DFT (r2SCAN) predicts that Sb2ZrO5 in Cmc21 has a CBM effective mass of 0.70 mₑ.

DFT (r2SCAN) gives GaIrRuMg in F-43m (at the lattice parameters of MgRuIrSn) a DOS within ~0.2 eV of EF of 0.933 states/eV per atom, a mean Fermi speed of 4.687 10⁵ m/s, an orientationally averaged unscreened plasma frequency of 6.478 eV and a ⟨ρλ⟩ (orientational average) of 6.565 10⁻¹⁶ Ω m².

DFT (PBEsol) gives La2YCuO6 in P2/m (remark: doubtful) a static relative permittivity of 24.4.

TASK gives GdAlO3 in R-3c a largest single-site spin moment (m_max) of 6.756 μB. As measured, GdAlO3 (Pnma) has an ordered moment of 6.1 μB (for Gd, below 0.83 of the Néel temperature, neutron diffraction).